Computed values

When La2RuRh4B4 (Fmmm) is calculated with r2SCAN, the theoretical density is 8.85 g/cm³, the formation energy ΔE_cp relative to the most competing phases is -8 meV atom⁻¹, the cohesive energy of the solid is 6.26 eV per atom and the density of states at the Fermi level is 0.15 per eV per atom.

We ran r2SCAN on VB3 (C2/m, #12) and found that its theoretical density is 4.49 g/cm³, its formation energy ΔE_cp relative to the most competing phases is 35 meV atom⁻¹, its cohesive energy of the solid is 6.36 eV per atom and its density of states at the Fermi level is 0.18 per eV per atom.